Q: What does PET-OMAD-S (machine-learned potential) give for trigonal BeCd2Se3 (P3m1, trigonal)?
A: The formation energy is -0.5 eV/atom.

Task: estimate the HSE06+D3(BJ) result for rhombohedral SiSTe (R-3m, rhombohedral).
Answer: volume 21 Å³/atom

Task: estimate the r2SCAN meta-GGA result for orthorhombic LaCuHfS4 (Imma, orthorhombic).
Answer: density 5.132 g/cm³, mean distance to the nearest neighbour 2.486 Å, lattice constant a 7.506 Å, lattice constant b 7.970 Å, lattice constant c 11.02 Å and mean distance from the La site to its 6 nearest neighbours 2.835 Å

Q: What does r2SCAN meta-GGA give for orthorhombic Ti6Mn3Al2Tl (Cmmm, orthorhombic)?
A: The lowest optical phonon at the zone centre (negative if imaginary) is 95.54 cm⁻¹.